Simulation summary

compound & space group & system & theory & input bandgap (HSE06+SOC) [eV] \\
\hline
CdSn$_{12}$Te$_{10}$S$_3$ & R3, No. 146 & temperature: 300, bands: hse06, carriers: holes, doping: 19 & r²SCAN's bands fitted to HSE06's (with spin-orbit coupling) & 0.39 \\
MgHg2CdSe4 & I-42m & - & r²SCAN's bands fitted to HSE06's (with spin-orbit coupling) & 1.03 \\